First-principles data

* Sr3Ga2O6 (I4/mmm, #139), p-type conduction: r2SCAN+SOC highest power factor over relaxation time (300 K) 6.0 ×10¹⁰ W/(m K² s), highest power factor over relaxation time (600 K) 19 ×10¹⁰ W/(m K² s), highest power factor over relaxation time (900 K) 36 ×10¹⁰ W/(m K² s)
* Gd2GeO5 (C2/c, #15): r2SCAN vibrational free energy (50 K) 63 meV/atom, vibrational free energy (100 K) 60 meV/atom, vibrational free energy (200 K) 49 meV/atom, vibrational free energy (298 K) 30 meV/atom, vibrational free energy (600 K) -66 meV/atom, vibrational free energy (1000 K) -249 meV/atom